m-hafnium oxide, interstitial Mo atom, total magnetic moment 2 μB for q = +2 and 1 μB for q = +1, metastable configuration at q = +1 / HISS (remark: such values missed their lab check) / reorganisation energy λ for q = +2, starting at the q = +1 equilibrium geometry: 0.96 eV / Huang–Rhys factor S for relaxation in charge state +2 from the geometry of charge state +1: 23 / effective phonon frequency ħΩ for charge state +2 in the +2/+1 configuration coordinate diagram: 34 meV / reorganisation energy λ for q = +1, starting at the q = +2 equilibrium geometry: 0.94 eV / Huang–Rhys factor S for relaxation in charge state +1 from the geometry of charge state +2: 23 / effective phonon frequency ħΩ for charge state +1 in the +2/+1 configuration coordinate diagram: 33 meV